Simulation summary

HSE06-D3//r²SCAN+rVV10 predicts that trisilylamine adsorbed on hydroxylated wurtzite ZnO(0001), with 5.6 bridging OH per nm² (coverage 0.92 per nm², reacted: split into Si3NH8 (on O and Zn) and H (on Zn), 2 Si-H bonds opened and 1 Si-H bond formed) (remark: not checked against measurements; the slab has an unscreened polarization field; other products may be lower) has a reactive adsorption energy relative to the gas-phase molecule (negative = exothermic) of -2.87 eV.
HISS predicts that N on O's site near the interface of amorphous HfO2 on amorphous InGa3Zn2O8 (0.6 Å into the amorphous InGa3Zn2O8 from interface 1, at a site bonded to 1 Ga + 1 Hf + 1 Zn) (remark: one site in one model; includes a wider rearrangement of the stack; not converged with the cell's size; an unsure charge correction; the same calculation in HSE06 missed its lab check) has a U_eff (q = +4) of -0.55 eV.
DFT (r2SCAN) predicts that a freestanding 0.81-nm-thick (101)-oriented thin film of Al3Hf (I4/mmm, no. 139) (D0_22, 9-layer slab, both surfaces Al-terminated, cleavage plane 0.90 Å above the next Al plane, T = 300 K, transport along [010]) (remark: not checked against measurements; partly reconstructed from the ideal cut) has a ballistic Landauer conductance per width of 3.52 G₀/nm, a Sharvin conductance per unit area of 0.338 ×10¹⁵ S/m², a ratio of ballistic conductance per cross-sectional area to that of the bulk of 0.648 and a (σ/τ)/(σ/τ)_bulk at equal constant τ of 0.557.
r²SCAN ΔSCF on r²SCAN+rVV10 geometries gives a C atom (in C9H17N2O3Zr; bonded to 2 H, N and O) of the adsorbed product of the step O-Zr(C5H5)(NMe2)2* + O3 → O-Zr(C5H5)(NMe2)(NMeCH2-OOOH)* (earlier: ZrCp(NMe2)3 binds at O-H and loses NMe2 as HNMe2) on hydroxylated m-ZrO2(-111) at a bridging OH coverage of 4.5 nm⁻² (θ = 0.75 nm⁻²) (remark: not checked against measurements; the product may have lower forms) a C 1s XPS peak shift on the binding-energy scale, referenced to the C site bonded to 3 H and N in the gas-phase ZrCp(NMe2)3 precursor of 0.72 eV, an initial-state part of the C 1s shift (relative to C bonded to 3 H and N in gaseous ZrCp(NMe2)3) of 2.08 eV and a final-state effect on the C 1s BE shift relative to C bonded to 3 H and N in gaseous ZrCp(NMe2)3 of -1.36 eV.
DD-PBE0 on HSE06 geometries predicts that Sn on Si's site next to Zr on Si's site in alpha-quartz SiO2 (P3221) (charge +1, spin 1/2, about C1 symmetry, nucleus: Si with 4 O at 1.61 to 1.62 Å, 4.73 Å from the atom with the most spin) (remark: the isotropic part lacks core polarization) has an isotropic part of the ²⁹Si hyperfine tensor of 0.70 MHz and a ²⁹Si anisotropic HFCC A_aniso (A∥ = A_iso + 2A_aniso) of -0.10 MHz.
HSE06 on r²SCAN geometries predicts that a Zn atom (bonded to 4 O; 3.18 Å from the defect) at interstitial H (charge -1; as H on metal; nearest metals In at 2.0 Å, In at 2.0 Å, Ga at 2.6 Å, Zn at 3.2 Å and In at 3.3 Å) in amorphous 2:3:1 indium-gallium-zinc oxide (remark: such values missed their lab check; a learned potential made the glass; usually not the lowest form at this charge) has a ⁶⁷Zn quadrupole coupling constant (C_Q) of -22.3 MHz.
RPBE//r²SCAN+rVV10 predicts that the reaction P(SiH3)3(g) + Cl* → P(SiH3)2* + SiH3Cl(g) (exchange with a surface group; the two bonds swap partners) at a surface Ge atom on Cl-terminated Ge(111) (in-plane supercell area 1.25 nm²) (remark: not checked against measurements; a higher saddle may lie on the way; the saddle covers only part of the step) has an E_a from the adsorbed state of 3.31 eV, an E_TS relative to separated reactants of 3.49 eV, an activation energy of the reverse reaction starting from the adsorbed products of 2.54 eV and an overall reaction barrier, maximum energy rise from any state to a subsequent state, including product desorption of 3.49 eV.
harmonic transition-state theory on r²SCAN+rVV10//rev-vdW-DF2 gives the reaction SiCl4* → SiCl3* + Cl* on Si-terminated tetragonal WSi2(112) precovered with 12.1 O per nm² (1.24 nm² cell) (remark: the same calculation in rev-vdW-DF2 missed its lab check on clean surfaces' barriers; the barrier may be too high, as the path starts above the reactants' lowest state; the surface itself rearranges; the layer rearranges into a higher form than its reference, and a lower one may exist; may include a further rebuilding of the surface; the barrier may be too low, as DFT didn't follow the whole path; may be too fast, as any rise to the separated fragments isn't counted) a log10 of the probability of reaction per impinging gas molecule at 300 °C, provided the layer does not block it of -17.1.
HSE06 at r²SCAN's lattice predicts that N on O's site next to Zn on Sn's site in rutile SnO2 (P42/mnm) (charge +2, C1 symmetry, local vibrational mode: the highest of 2 found about its light atoms) (remark: its lab check passed, but had no case like this) has a harm. freq. of 1119 1/cm.
r²SCAN on HSE06 geometries predicts that F(O)–Y(Hf) in polar orthorhombic hafnium oxide (Pca2_1, no. 29) (charge -1, spin 1/2, on the O site with 3 Hf at a mean 2.10 Å, about C1 symmetry, nucleus: O with 4 Hf at 2.12 to 2.21 Å, 2.13 Å from the atom with the most spin) (remark: this charge is never the stable one; the electron may be partly the host's own) has an oxygen-17 quadrupole coupling constant (QCC) of 0.85 MHz and a net unpaired spin inside the atomic Voronoi polyhedron of 0.094 electrons.
DFT (PBEsol) predicts that Y-substituted polar orthorhombic HfO2 with Y on 6.25% of cation sites and 1.56% of the O sites vacant to compensate it ((001)-oriented film at -3% epitaxial strain, biaxial, one Hf30Y2O63 special quasirandom structure, uniform switching through the Pbcm phase, oxygen ions passing through the cation planes) (remark: the same calculation in r2SCAN+rVV10 missed its lab check; real films switch at far lower fields) has a homogeneous-switching coercive field from the path's steepest slope, forward of 19.8 MV/cm and an intrinsic coercive field from the maximum slope of the switching path, backward of 18.9 MV/cm.
LC-ωPBE-D3(BJ)/SMD//B3LYP-D4 gives the conversion of Si(CH3)2(NH2)(NHSiH3) and H2O2 to Si(CH3)2(NH2)(OOH) and SiH3(NH2) in an aqueous medium (1 M in pure H2O, no dissociation, no explicit solvent waters) (remark: checked against only a few measurements) a Gibbs free energy of reaction at 25 °C of -23.8 kJ/mol.